First-principles data

Hf4Ni2AsP (Pm) | DFT (r2SCAN) | DOS(E_F) (with SOC): 0.52 per eV per atom
ScGa2Al (P4/mmm) | DFT (r2SCAN) | imaginary part of the interband dielectric function at 3 eV: 15 | imaginary part of the interband dielectric function at 5 eV: 11
CeGdCu2O2S2 (P4mm) | hybrid DFT (HSE06) | computed direct band gap: 2.70 eV
CsNa3U4Mo2O20 (P-1) | DFT (r2SCAN) | electric field gradient V_zz at Cs: -12.1 ×10²¹ V/m² | asymmetry parameter of the electric field gradient at Cs: 0.41 | absolute value of the nuclear quadrupole coupling constant of cesium: 1.00 MHz | highest-frequency Cs NQR line: 0.211 MHz | electric field gradient V_zz at Mo: -9.03 ×10²¹ V/m² | asymmetry parameter of the electric field gradient at Mo: 0.96
La5AgSn3 (P63/mcm) | DFT (r2SCAN) | shear modulus G: 27.8 GPa | Young's modulus E: 70.9 GPa | negative ratio of transverse to axial strain: 0.28 | D_calc: 6.71 g/cm^3 | bulk modulus B: 51.7 GPa | universal anisotropy index A^U: 0.10
TaNb6Bi (Pm-3) | DFT (r2SCAN) | tantalum 5d occupation number per atom: 3.8 | E_F-referenced center of mass of the occupied Ta 5d partial DOS: -1.99 eV | niobium 4d occupation number per atom: 4.3 | E_F-referenced center of mass of the occupied Nb 4d partial DOS: -1.94 eV | bismuth 6s occupation number per atom: 1.5 | E_F-referenced center of mass of the occupied Bi 6s partial DOS: -12.33 eV
Sr2RhIrN2 (Pmmm) | DFT (r2SCAN) | wavelength at the reflectance minimum: 480 nm | reflectivity at the dip: 37 %
MgCrN2 (P63/mmc) | DFT (r2SCAN) | enthalpy of formation: -0.82 eV atom⁻¹